Computed values

## Fe4Ir2GaGe in P-4m2, No. 115
MVS results
calculated band-gap energy: 0.00 eV

## UMo2 in Cmcm, No. 63
HSE06 results
calculated band-gap energy: 0.00 eV

## ZrSeTe in C2/m, No. 12, +1.6% axial strain in the [010] direction
SOGGA results
calculated band-gap energy: 0.00 eV

## CdIn3Ir4Rh4Al4 in P-43m
PBEsol results
calculated band-gap energy: 0.00 eV